DFT results

Within PBE+D3(BJ), orthorhombic distrontium germanide (remark: doubtful: it includes the strain energy of another functional's geometry) is found to have a heat of formation of -0.69 eV/atom.
tetragonal GeSi2C2Sn in I-4m2, #119 was studied in GGA-PBEsol, where its density of electronic states g(E) within roughly 0.4 eV on either side of the Fermi level equals 0.165 states/eV per atom.
Within r²SCAN, trigonal MoSTe in P-3m1, #164 is found to have a theoretical occupied-unoccupied gap of 0.118 eV.
Within GGA-PBEsol, the (11-20) facet of trigonal ordered AlAs0.5Sb0.5 in P3m1, #156 (film thickness 8.4 Å) is found to have a surface energy per unit area of 0.56 J m⁻².